DFT results

## BaSnSSe (Pmm2)
WC results
formation energy from the elements: -1.38 eV/atom

## IrPtGe (F-43m)
DFT-PBEsol results
formation energy from the elements: -0.25 eV/atom

## Hf2Pt3Al (R-3m)
MACE-MPA-0 (machine-learned potential) results
formation energy from the elements: -0.94 eV/atom

## ZnPb2SnTe4 (P2/m)
DFT-HSE06 results
formation energy from the elements: -0.34 eV/atom

## Ba2Hg3Ga (Pmm2)
DFT-HSE06 results
formation energy from the elements: -0.52 eV/atom

## ordered Mg0.5Cd0.5Te (Pmc21)
DFT-r2SCAN results
formation energy from the elements: -0.81 eV/atom

## ordered Sn0.5Si0.125Ge0.375 (Cm)
PET-OMAD-S (machine-learned potential) results
formation energy from the elements: 0.06 eV/atom

## Li3SbTe4 (I-42m)
DFT-r2SCAN results
formation energy from the elements: -0.63 eV/atom

## Pd3PtAl8 (Pm-3m)
DFT-r2SCAN results
formation energy from the elements: -0.73 eV/atom

## Ca2Mn2Rh2AsP3 (C2)
DFT-r2SCAN results
formation energy from the elements: -0.83 eV/atom

## Ti2AuH2 (I4/mmm)
RPA@r²SCAN results
formation energy from the elements: -0.41 eV/atom

## Hg5SSe3Te (R3m)
DFT-r2SCAN results
formation energy from the elements: -0.22 eV/atom

## WPd3Cu2 (P4/mmm)
DFT-PBEsol results
formation energy from the elements: -0.09 eV/atom

## Ir2AuZn3 (P4/mmm)
rSCAN results
formation energy from the elements: -0.23 eV/atom

## In2Ga2SbAs3 (R3m)
DFT-PBEsol results
formation energy from the elements: -0.19 eV/atom

## Cr2In (I4/mmm)
DFT-r2SCAN results
formation energy from the elements: 0.44 eV/atom